{"compound": "transition state of the gas-phase ligand exchange Sb(N(CH3)2)3 + Zn(C2H5)2 → Sb(N(CH3)2)2(C2H5) + Zn(N(CH3)2)(C2H5)", "system": "singlet path", "method": "ωB97X-D3(BJ)", "Zn···N separation in the nascent bond [angstrom]": 1.97, "Mayer bond order of the developing zinc–nitrogen bond": 0.53}
{"compound": "reactant complex of the gas-phase ligand exchange Hf(N(CH3)2)3Cp + Zn(C2H5)2 → Hf(N(CH3)2)2(C2H5)Cp + Zn(N(CH3)2)(C2H5)", "system": "singlet", "method": "ωB97X-D3(BJ)", "d(Zn–N) for the bond formed by the reaction [angstrom]": 2.39, "Mayer bond order (MBO) of the Zn–N bond created during the reaction": 0.18}